1. YZrRe<sub>2</sub>Os<sub>2</sub> (0001) (space group P3m1): DFT (r2SCAN) E<sub>surf</sub> 2.25 J/m^2
2. FeAl (space group P21/m), (102) surface: DFT (r2SCAN) E<sub>surf</sub> 1.81 J/m^2